Simulation summary

1. polar orthorhombic (Pca21) Hf0.5Zr0.5O2 with Al on 6.25% of the cation sites, Si on 3.12% of the cation sites and compensating vacancies on 1.56% of the O sites, stress-free, one quasi-random Zr15Hf14Al2SiO63 cell: HSE06 (remark: not checked against measurements; the polar phase is strongly distorted; uncertain, as one strain is very soft) K$_{VRH}$ 177 GPa, Hill average of the shear modulus, μ$_{H}$ 72 GPa
2. polar Pca2₁ ZrO$_{2}$ containing Mn on 3.12% of cation sites together with compensating O-site vacancies on 1.56% of O sites, stress-free, one quasi-random Zr31MnO63 cell: PBEsol (remark: not checked against measurements) K$_{VRH}$ 200 GPa, Hill average of the shear modulus, μ$_{H}$ 96 GPa
3. Sc- and F-doped o-HfO$_{2}$ (Pca2₁), Sc on 3.12% of cation sites and F on 1.56% of anion sites, stress-free, one quasi-random Hf31ScO63F cell: LDA (remark: not checked against measurements) K$_{VRH}$ 237 GPa, Hill average of the shear modulus, μ$_{H}$ 119 GPa
4. polar orthorhombic (Pca21) HfO2 with Te on 3.12% of the cation sites, stress-free, one quasi-random Hf31TeO64 cell: HSE06 (remark: not checked against measurements) K$_{VRH}$ 215 GPa, Hill average of the shear modulus, μ$_{H}$ 116 GPa
5. tetragonal (P42/nmc) Hf0.5Zr0.5O2 with Gd on 3.12% of the cation sites, Sc on 3.12% of the cation sites and compensating vacancies on 1.56% of the O sites, stress-free, one quasi-random Hf15Zr15GdScO63 cell: r²SCAN+rVV10 (remark: not checked against measurements) K$_{VRH}$ 190 GPa, Hill average of the shear modulus, μ$_{H}$ 63 GPa
6. charge-compensated Lu-doped tetragonal ZrO$_{2}$ (P42/nmc) with Lu on 12.5% of cation sites and vacancies on 3.12% of O sites, stress-free, one quasi-random Zr28Lu4O62 cell: r²SCAN+rVV10 (remark: not checked against measurements) K$_{VRH}$ 191 GPa, Hill average of the shear modulus, μ$_{H}$ 77 GPa
7. m-HfO$_{2}$ (P21/c) with Ce on 6.25% of cation sites, dopants filling adjacent cation planes in turn normal to the polar-phase b axis, stress-free, Hf30Ce2O64 cell: r²SCAN+rVV10 (remark: not checked against measurements) K$_{VRH}$ 176 GPa, Hill average of the shear modulus, μ$_{H}$ 99 GPa
8. germanium-doped Pca2_1 ZrO$_{2}$ (6.25% of cation sites) with the dopants filling neighbouring cation planes perpendicular to the polar c axis successively, stress-free, Zr30Ge2O64 cell: HSE06 (remark: not checked against measurements; uncertain, as one strain is very soft) K$_{VRH}$ 187 GPa, Hill average of the shear modulus, μ$_{H}$ 78 GPa
9. monoclinic (P21/c) Hf0.5Zr0.5O2 with Al on 6.25% of the cation sites and Ta on 6.25% of the cation sites, stress-free, one quasi-random Hf14Zr14Al2Ta2O64 cell: r²SCAN+rVV10 (remark: not checked against measurements) K$_{VRH}$ 199 GPa, Hill average of the shear modulus, μ$_{H}$ 92 GPa
10. Pca2₁ ZrO$_{2}$ with Ga on 6.25% and Nb on 6.25% of the cation sites, stress-free, one quasi-random Zr28Ga2Nb2O64 cell: r²SCAN+rVV10 (remark: not checked against measurements) K$_{VRH}$ 191 GPa, Hill average of the shear modulus, μ$_{H}$ 99 GPa
11. C-substituted Pca2₁ Hf$_{0.5}$Zr$_{0.5}$O$_{2}$, 3.12% of cation sites, stress-free, one quasi-random Zr16Hf15CO64 cell: r²SCAN+rVV10 (remark: not checked against measurements) K$_{VRH}$ 211 GPa, Hill average of the shear modulus, μ$_{H}$ 107 GPa
12. Pca2₁ HfO$_{2}$ with Y on 3.12% and Nb on 3.12% of the cation sites, stress-free, one quasi-random Hf30YNbO64 cell: HSE06 (remark: not checked against measurements) K$_{VRH}$ 214 GPa, Hill average of the shear modulus, μ$_{H}$ 116 GPa
13. o-Hf$_{0.5}$Zr$_{0.5}$O$_{2}$ (Pca2₁, polar) with 6.25% of O sites vacant and uncompensated, stress-free, one quasi-random Hf16Zr16O60 cell: LDA (remark: not checked against measurements) K$_{VRH}$ 204 GPa, Hill average of the shear modulus, μ$_{H}$ 106 GPa
14. polar orthorhombic (Pca21) Hf0.5Zr0.5O2 with La on 3.12% of the cation sites and F on 1.56% of the anion sites, stress-free, one quasi-random Zr16Hf15LaO63F cell: HSE06 (remark: not checked against measurements) K$_{VRH}$ 207 GPa, Hill average of the shear modulus, μ$_{H}$ 108 GPa
15. tetragonal (P42/nmc) Hf0.5Zr0.5O2 with La on 6.25% of the cation sites and F on 3.12% of the anion sites, stress-free, one quasi-random Hf15Zr15La2O62F2 cell: r²SCAN+rVV10 (remark: not checked against measurements) K$_{VRH}$ 189 GPa, Hill average of the shear modulus, μ$_{H}$ 56 GPa
16. layered Al-doped Pca2₁ ZrO$_{2}$, Al on 6.25% of cation sites filling adjacent cation planes ⊥ b in turn, with compensating vacancies on 1.56% of O sites, stress-free, Zr30Al2O63 cell: LDA (remark: not checked against measurements) K$_{VRH}$ 209 GPa, Hill average of the shear modulus, μ$_{H}$ 94 GPa